{"compound": "a-InZnO (In:Zn = 1:2)", "system": "O atom (bonded to 3 In and 1 Zn; 2.84 Å from the defect) at interstitial H (charge +1; as a hydroxyl; nearest metals Zn at 2.3 Å, Zn at 2.4 Å, In at 2.4 Å, Zn at 2.4 Å and In at 2.8 Å)", "method": "LAK on r2SCAN geometries", "remark": "such values missed their lab check; a learned potential made the glass", "¹⁷O C_Q [MHz]": 2.38}
{"compound": "h-BN-like GaN with 8.33% Lu substitution on the cation sublattice, layers constrained to be planar", "system": "on a wurtzite-phase (0001) template at +2% epitaxial strain, single quasirandom Ga44Lu4N48 supercell", "method": "LDA", "remark": "not checked against measurements", "energy above the wurtzite film [meV per formula unit]": 414.2}